{"compound": "wz-Zn0.67Mg0.33O with a cation-site Ca concentration of 16.7%", "system": "stress-free, one quasi-random Zn24Mg16Ca8O48 cell, lowest unconstrained path found for polarization reversal in 48 formula units", "method": "r2SCAN+rVV10", "remark": "not checked against measurements; its saddle is one of uniform reversal", "polarization reversal barrier [meV per formula unit]": 19.1}
{"compound": "Pca2₁ ZrO2 with an uncompensated oxygen-vacancy concentration of 1.56% of the O sublattice", "system": "(111) film at 0% biaxial strain, Zr32O63 cell, uniform polarization reversal with oxygen crossing the cation planes, through Pbcm", "method": "HSE06 on r2SCAN+rVV10 geometries", "remark": "not checked against measurements", "polarization reversal barrier [meV per formula unit]": 159.5}
{"compound": "wurtzite GaN co-doped with Ca (25% of cation sites) and Ge (25% of cation sites)", "system": "stress-free, one quasi-random Ga24Ca12Ge12N48 cell, uniform polarization reversal through the layered hexagonal structure", "method": "LDA", "remark": "not checked against measurements", "polarization reversal barrier [meV per formula unit]": 311.5, "total energy change on polarization reversal with the dopant configuration frozen [meV per formula unit]": 7.1, "half of the polarisation reversal 2P_s along the c-axis [μC/cm²]": 120.7}
{"compound": "Pca2₁ Hf0.5Zr0.5O2 with an uncompensated oxygen-vacancy concentration of 1.56% of the O sublattice", "system": "(111) film at -2% biaxial strain, one quasi-random Hf16Zr16O63 cell, lowest unconstrained path found for polarization reversal in 32 formula units", "method": "r2SCAN+rVV10", "remark": "not checked against measurements; a path that begins at a vacancy wasn't tried", "polarization reversal barrier [meV per formula unit]": 27.3}